DFT results

LDA run on YZrZn6 (P-6m2, hexagonal) finished: theoretical band gap E_g = 0.0 eV
HSE run on Fr3LuF6 (I4/m, tetragonal), neutral Fr vacancy defect (v_{Fr}) (8-fold site), 30-site supercell, all Δμ = 0 relative to the elemental phases (remark: doubtful: it includes the strain energy of another functional's geometry) finished: E_form = 7.1 eV
r²SCAN run on Ag2CuSiS4 (I-4, tetragonal) finished: a = 5.586 Å, unit-cell parameter c = 10.32 Å
N12 run on Al2NP (P3m1, trigonal), O substituting for P (O_{P}) (site 2 of 2), sublattice concentration 1/8 (remark: doubtful) finished: total spin moment per cell = 0.222 μ_B, largest atomic spin magnetic moment = 0.008 μ_B